Calculated properties

r2SCAN+rVV10 gives HfI4 adsorbed on a full inhibitor layer of trimethoxy(propyl)silane (bound by Si(nPr)(OMe)3 → SiC6H15O3* + ½ H2; 1.9 per nm²), less one molecule per cell, on bare (0001) face of ruthenium (1.57 nm² supercell) a shortest Hf–Ru distance between the molecule and the surface (Hf in the molecule, Ru in the surface) of 2.61 angstrom, a height of the precursor Hf atom above the topmost heavy atom of the undisturbed layer of -3.2 angstrom and a net QTAIM (Bader) charge of the adsorbed species of -0.08 e.